HSE06 (partly with r2SCAN force constants) + T-matrix and Boltzmann transport run on zincblende GeSi, Zn at the Si position, modeled as ordered, q = -2 defects at 1E20/cm³, 300 K, single-mode relaxation-time approximation, no phonon scattering by electrons or holes (remark: the same calculation in r2SCAN missed its lab check on dopants that give free carriers; the real, disordered material conducts heat much less well) finished: 50% accumulation frequency of the lattice thermal conductivity = 1.5 THz, phonon mean-free-path threshold below which 50% of heat conduction occurs = 880 nm